HfPbN<sub>2</sub>O<sub>8</sub> [P-3, #147] was studied in DFT (PBEsol), where its volume per atom equals 11.5 Å^3/atom. ZnCa<sub>2</sub>S<sub>3</sub> [P-3m1, #164] was studied in MACE-MPA-0 (machine-learned potential), where its volume per atom equals 21.0 Å^3/atom. CrTa<sub>2</sub>Ba<sub>3</sub>O<sub>9</sub> [P-3m1, #164] (+1% uniaxial strain along [0001]) was studied in DFT (PBEsol), where its volume per atom equals 13.0 Å^3/atom. BeCu2GeS4 [I-4] (-1.5% biaxial strain in the (001) plane) was studied in DFT (PBEsol), where its volume per atom equals 16.7 Å^3/atom. Within rev-vdW-DF2, TaMo3S5Te3 [P3m1] is found to have a volume per atom of 20.8 Å^3/atom. C<sub>2</sub>HgN<sub>2</sub>O<sub>2</sub> [C2/m, #12] was studied in rev-vdW-DF2, where its volume per atom equals 15.1 Å^3/atom. Within r2SCAN meta-GGA, NaGaW2O8 [P-3m1] is found to have a volume per atom of 14.5 Å^3/atom. InCr<sub>2</sub>VB<sub>4</sub> [Pmmm, #47] was studied in N12, where its volume per atom equals 9.6 Å^3/atom. Within r2SCAN meta-GGA, BiIn<sub>2</sub>Se [Cmmm, #65] is found to have a volume per atom of 28.0 Å^3/atom. Al<sub>4</sub>Cu<sub>3</sub>La<sub>2</sub>Mg [P-4m2, #115] (-1.2% biaxial strain in the (100) plane) was studied in HSE06 hybrid DFT, where its volume per atom equals 19.9 Å^3/atom. Within HSE06 hybrid DFT, Ba<sub>2</sub>KRbP<sub>2</sub> [P-4m2, #115] is found to have a volume per atom of 38.1 Å^3/atom. Ru<sub>3</sub>Cr [Pm-3m, #221] (+1.6% uniaxial strain along [001]) was studied in vdW-DF-cx, where its volume per atom equals 13.2 Å^3/atom.